{"formula": "Mg₄In₃Al₅S₁₆", "sg": "P1̄, No. 2", "xc": "r2SCAN+rVV10", "D_calc [g/cc]": 3.17, "energy relative to competing phases [meV atom⁻¹]": 3, "atomization energy per atom [eV atom⁻¹]": 4.24}
{"formula": "ZnMoO₄", "sg": "C2/m, No. 12", "xc": "r2SCAN meta-GGA", "D_calc [g/cc]": 4.65, "atomization energy per atom [eV atom⁻¹]": 5.05, "expt.": "ZnMoO4 (P-1): density 4.34 g/cm³"}
{"formula": "Li₃Sb(OH)₆Cl₂", "sg": "R3̄m, No. 166", "xc": "r2SCAN meta-GGA", "D_calc [g/cc]": 2.72, "energy relative to competing phases [meV atom⁻¹]": 26, "atomization energy per atom [eV atom⁻¹]": 3.76}
{"formula": "LiMgFeCr2NbO8", "sg": "C2/m", "xc": "r2SCAN meta-GGA", "D_calc [g/cc]": 4.52, "energy relative to competing phases [meV atom⁻¹]": 77, "atomization energy per atom [eV atom⁻¹]": 5.59}